Computed values

HfNbTi2O8 [Pmm2], neutral O-site vacancy (site 5 of 8), 24-atom cell, from the pure elements
functional: HSE06 hybrid DFT
remark: doubtful: it includes the strain energy of another functional's geometry
defect formation energy: 5.62 eV

In8N7As [Pm], neutral In-site vacancy (site 8 of 8), 32-atom cell, from the pure elements
functional: MACE-MPA-0 (machine-learned potential)
defect formation energy: 1.40 eV

Zr5Sn3S [P63/mcm], neutral Sn-site vacancy, 36-atom cell, from the pure elements
functional: r2SCAN meta-GGA
defect formation energy: 3.79 eV

Cs2SrMgBi2 [P-4m2], neutral Cs vacancy, 24-atom cell, from the pure elements
functional: MACE-MPA-0+D3(BJ) (machine-learned potential)
defect formation energy: 1.62 eV

Hf2Pd2Cu2InGa [P-4m2], neutral In on the Ga site, 32-atom cell, from the pure elements
functional: r2SCAN meta-GGA
defect formation energy: 0.16 eV

Ti2SiMoC4 [P3m1], neutral Ti on the Mo site (site 2 of 2), 48-atom cell, from the pure elements
functional: r2SCAN+SOC
remark: doubtful: it includes the strain energy of another functional's geometry
defect formation energy: -1.58 eV

IrIn5 [Pmma], neutral In-site vacancy (site 1 of 4), 24-atom cell, In-rich
functional: r2SCAN meta-GGA
defect formation energy: 1.21 eV

Ti2Rh9Cu [P4/mmm], neutral Ti-site vacancy, 48-atom cell, from the pure elements
functional: PET-OMAD-S (machine-learned potential)
defect formation energy: 4.80 eV

Al3NP2 [P-4m2], neutral P on the Al site (site 2 of 3), 48-atom cell, from the pure elements
functional: DFT-LDA
remark: doubtful: it includes the strain energy of another functional's geometry
defect formation energy: 2.33 eV

Ru2CoAl3 [P4/mmm], neutral Ru-site vacancy, 24-atom cell, from the pure elements
functional: HSE06 hybrid DFT
remark: doubtful: it includes the strain energy of another functional's geometry
defect formation energy: 1.61 eV

WMoS4 [P-6m2], neutral interstitial H, 24-atom cell, from the pure elements
functional: HSE06+D3(BJ)
remark: doubtful: it includes the strain energy of another functional's geometry
defect formation energy: 1.85 eV

Ti2NbC2N [I4mm], neutral Ti vacancy (next to 2 C and 4 N), 30-atom cell, from the pure elements
functional: r2SCAN meta-GGA
defect formation energy: 4.43 eV

σ-Ni2P2O7, neutral P-site vacancy, 44-atom cell, from the pure elements
functional: r2SCAN+rVV10
remark: not the ground state; doubtful: it includes the strain energy of another functional's geometry
defect formation energy: 13.60 eV

SrLa3Au4 [P4/mmm], neutral La-site vacancy (site 1 of 3), 32-atom cell, from the pure elements
functional: HSE06 hybrid DFT
remark: doubtful: it includes the strain energy of another functional's geometry
defect formation energy: 1.80 eV

Ti6PtTe2 [P-62m], neutral Te vacancy, 27-atom cell, from the pure elements
functional: HSE06 hybrid DFT
remark: doubtful: it includes the strain energy of another functional's geometry
defect formation energy: 4.72 eV

HfZr3P4 [P3m1], neutral Zr-site vacancy (site 3 of 3), 32-atom cell, from the pure elements
functional: PET-MAD-S 1.6 (machine-learned potential)
defect formation energy: 3.57 eV

FePt2Ga [I4/mmm], neutral Pt-site vacancy, 32-atom cell, from the pure elements
functional: PET-OMat-S (machine-learned potential)
defect formation energy: 1.49 eV

Ti3Te [Pm-3n], neutral Ti on the Te site, 32-atom cell, Ti-rich
functional: HSE06 hybrid DFT
remark: doubtful: it includes the strain energy of another functional's geometry
defect formation energy: 0.08 eV

YInSe3 [P3m1], neutral interstitial H, 35-atom cell, from the pure elements
functional: DFT-LDA
remark: doubtful: it includes the strain energy of another functional's geometry
defect formation energy: 0.70 eV

Y2ZrP3 [I4/mmm], neutral P interstitial, 30-atom cell, from the pure elements
functional: r2SCAN meta-GGA
defect formation energy: 1.76 eV

Zr3GaC2 [P63/mmc], neutral Zr interstitial, 36-atom cell, from the pure elements
functional: SOGGA
remark: doubtful: it includes the strain energy of another functional's geometry
defect formation energy: 0.15 eV

MgY2Ga2 [P4/mbm], neutral Mg-site vacancy, 30-atom cell, from the pure elements
functional: PET-OMat-S (machine-learned potential)
defect formation energy: 1.79 eV

Ba2PdZn3Ga4 [P-4m2], neutral Ga on the Zn site (4-fold site), 30-atom cell, from the pure elements
functional: DFT (PBEsol)
defect formation energy: -0.37 eV

MoOCl3 [C2], neutral O-site vacancy, 30-atom cell, from the pure elements
functional: BEEF-vdW
remark: doubtful: it includes the strain energy of another functional's geometry
defect formation energy: 3.42 eV